First-principles data

HSE06 (partly with r2SCAN force constants) + T-matrix run on cubic diamond (carbon), Mg_C, charge state 0, 2 unpaired spins (remark: not checked against measurements; leaves out scattering by the defect's spin or reorientation; rough, as its spin state depends on the k-points; rough, as a distortion around the defect is nearly unstable) finished: lowest-lying phonon scattering resonance frequency, phase-shift derived, sharp or broad = 3.8 THz
BEEF-vdW on rev-vdW-DF2 geometries run on uncovered β-Ga2O3 (010) surface, ordered monolayer of the phosphonic acid C6H7O3P (R-PO(OH)2 → RPO3H* + H*, R = phenyl, H* on a surface anion), coverage 1.46 molecules nm⁻², 1 per surface cell (remark: not checked against measurements; the uncoated surface has a lower, rebuilt form; protons moved, so the layer isn't quite the equation's product) finished: energy of reaction per attached molecule starting from the unfunctionalised substrate and the gas (negative if downhill) = -3.91 eV
HSE06 ΔSCF run on SiO2/4H-SiC(11-20) interface, C atom (bonded to 1 C at 1.53 Å and 3 Si at 1.94 to 1.99 Å; 1.7 Å from the defect's centre; 5.4 Å into the 4H-SiC from the interface) at a Si vacancy (charge +2; 5.3 Å into the 4H-SiC from the interface) in a stack (remark: atoms' shifts narrowly missed their lab check; one small model of the interface; atoms move off their sites) finished: C 1s binding energy shift with respect to the average in the interior of defect-free 4H-SiC = 1.79 eV
harmonic transition-state theory on r2SCAN+rVV10//rev-vdW-DF2 run on CH3* scission to CH2* + H* on Si-terminated PtSi (011) (axis convention b < a < c) precovered by 15.8 Si nm⁻², slab area 1.58 × 10⁻¹⁴ cm² per cell (remark: the same calculation in rev-vdW-DF2 missed its lab check on clean surfaces' barriers; the surface itself rearranges; the layer rearranges into a lower form than its reference; the barrier may be too high, as the path starts above the reactants' lowest state; the search may have missed a lower arrangement of the layer) finished: 200 °C forward rate constant, log10(k/s⁻¹) = -11.1, 300 °C forward rate constant, log10(k/s⁻¹) = -7.0, 400 °C forward rate constant, log10(k/s⁻¹) = -4.1